Computed values

[a hydrogen-like model (on r2SCAN's band mass)] ZnO [Pbca], La on Zn's site (remark: a hydrogen-like estimate): HSE06 lanthanum donor ionization energy = 0.04 eV, HSE06 ionization energy of the deepest defect level, measured from the nearer band edge = 0.04 eV
[a hydrogen-like model (on r2SCAN+rVV10's band mass)] AgMg2InS4 [I-42m], La on Mg's site (remark: a hydrogen-like estimate): HSE06 lanthanum donor ionization energy = 0.06 eV, HSE06 ionization energy of the deepest defect level, measured from the nearer band edge = 0.06 eV
[a hydrogen-like model (on r2SCAN's band mass)] Ca2CdO3 [C2/m], La on the Ca site (La_{Ca}) (remark: a hydrogen-like estimate): HSE06 lanthanum donor ionization energy = 0.02 eV, HSE06 ionization energy of the deepest defect level, measured from the nearer band edge = 0.02 eV
[the study of a defect in HSE06 (with r2SCAN's lattice and size correction)] SrYMgTaO6 [Pc], La on the Mg site (La_{Mg}): HSE06 lanthanum donor ionization energy = 0.77 eV, defect acceptor ionization energy E_A − E_V calculated with HSE06 = 5.25 eV, HSE06 ionization energy of the deepest defect level, measured from the nearer band edge = 0.77 eV
[a hydrogen-like model (on r2SCAN's band mass)] Ca5Mg4N6 [C2/m], La on the Ca site (La_{Ca}) (remark: a hydrogen-like estimate): HSE06 lanthanum donor ionization energy = 0.01 eV, HSE06 ionization energy of the deepest defect level, measured from the nearer band edge = 0.01 eV